First-principles data

harmonic transition-state theory on r²SCAN+rVV10//rev-vdW-DF2 predicts that the reaction Ir(C2H4)2(Cp)* → Ir(C2H4)2* + (Cp)* on Ir(211) precovered with 7.7 O per nm² (1.82 nm² cell) (remark: the same calculation in rev-vdW-DF2 missed its lab check on clean surfaces' barriers; the barrier may be too high, as the path starts above the reactants' lowest state; a lower path may have been missed; any barrier to entering the layer is left out; DFT didn't follow the whole path; may be too fast, as any rise to the separated fragments isn't counted) has a log10 of the reactive sticking probability at 300 °C, assuming no blocking by the layer of 0.0. harmonic transition-state theory on optB88-vdW//rev-vdW-DF2 gives SiH3N(CH3)2(ads) → SiH2N(CH3)2(ads) + H(ads) on WSi2(112) (tetragonal, Si termination, Br precoverage 6.4 nm⁻²) (1.24 nm² cell) (remark: the same calculation in rev-vdW-DF2 missed its lab check on clean surfaces' barriers; the layer has a lower arrangement that the search missed; the surface itself rearranges; the layer rearranges into a higher form than its reference, and a lower one may exist; DFT didn't follow the whole path; may be too fast, as any rise to the separated fragments isn't counted) a log10 of the reactive sticking probability at 300 °C, assuming no blocking by the layer of -12.4. harmonic transition-state theory on optB88-vdW//rev-vdW-DF2 gives the conversion of surface-bound HCOOH to surface-bound COOH and one H adatom on Ru(0001) with acac preadsorbed at an areal density of 2.5 nm⁻² (1.59 nm² cell, acac: acetylacetonate) (remark: the same calculation in rev-vdW-DF2 missed its lab check on clean surfaces' barriers; any barrier to entering the layer is left out; the saddle is mainly another motion than the bond's breaking) a log10 of the reactive sticking probability at 300 °C, assuming no blocking by the layer of -0.5. harmonic transition-state theory on optB88-vdW//rev-vdW-DF2 gives the reaction Rh(CH2CHCH2)(CO)2* → Rh(CO)2* + CH2CHCH2* on Rh(111) precovered with 6.0 NH per nm² (1.01 nm² cell) (remark: the same calculation in rev-vdW-DF2 missed its lab check on clean surfaces' barriers; the barrier may be too high, as the path starts above the reactants' lowest state; the layer rearranges into a higher form than its reference, and a lower one may exist; DFT didn't follow the whole path; may be too fast, as any rise to the separated fragments isn't counted) a log10 of the reactive sticking probability at 300 °C, assuming no blocking by the layer of 0.0.